First-principles data

MACE-MPA-0 (machine-learned potential) predicts that AlInS3 in R3c ((0001) plane strained biaxially by -1%) has a strain energy of 2.147 meV atom⁻¹ and a direction-averaged in-plane stress σ_ip (positive for tension) of -1.755 GPa.
vdW-DF2 gives Mg2Y2Rh4SnSi3 in C2/m a DOS near E_F (about ±0.4 eV) of 0.474 states/eV per atom.
PBEsol gives ZnCo2RuSc4 in R-3m a bulk modulus B of 122 GPa.
MACE-MPA-0 (machine-learned potential) gives ZnIrCa2O6 in R3 a bulk modulus B of 103 GPa.
r2SCAN predicts that AlCuTi2 in Pmmm ((001) plane strained biaxially by +3%) has an a-axis length of 2.956 angstrom, a b of 4.061 angstrom, a c-axis length of 10.40 angstrom, a mass density of 4.955 g/cm^3, a ⟨d_NN⟩ of 2.542 angstrom and a smallest first-neighbour distance of aluminum of 2.554 angstrom.
PBEsol+SOC gives MnSc2TeO8 in Cmmm (alternating spin-up and spin-down (001) planes) a magnetic moment of 0.0 μB/atom.
r2SCAN predicts that SbAlBP3 in Imm2 has a mass density of 3.431 g/cm^3, a ⟨d_NN⟩ of 2.182 angstrom, an a-axis length of 3.230 angstrom, a b of 3.578 angstrom, a c-axis length of 21.15 angstrom and an average distance from the Sb site to its 4 nearest neighbors of 2.884 angstrom.
r2SCAN predicts that BaPd2S4 in P21/m (+1.6% biaxial strain in the (001) plane) has a d_max from Pd to its first coordination shell of 2.352 angstrom and an out-of-plane strain ε_⊥ for the (001) orientation of -1.854 %.
LDA gives tetragonal RhTi (ε = +3% along [001], all other strain components zero) (remark: doubtful: the average over energy may be far from the value at the Fermi level itself, and can even change the other way) a DOS near E_F (about ±0.2 eV) of 1.229 states/eV per atom.
PBEsol gives AgIr8 in I4/mmm a theoretical bandgap energy of 0.0 eV.
PBEsol+SOC predicts that NbTaC2 in P-6m2 (at a pressure of 5 GPa) has a theoretical bandgap energy of 0.0 eV.
PBEsol predicts that PNbO4 in C2/c has a formation enthalpy of -2.1 eV per atom.
PBEsol predicts that CoFeLa in Imma (in the unit cell of ScFeCo) has a theoretical bandgap energy of 0.0 eV.
PBEsol+SOC predicts that RuSrTeO6 in P-31m (remark: doubtful: it includes the strain energy of another functional's geometry) has an energy relative to the P312 ordering of 108.4 meV atom⁻¹.
PBEsol predicts that PdV5Nb3 in Imm2 has a DOS near E_F (about ±0.2 eV) of 1.011 states/eV per atom.
PBEsol predicts that Eu4MgIn3 in R-3m has a cell volume per atom of 29 Å^3/atom.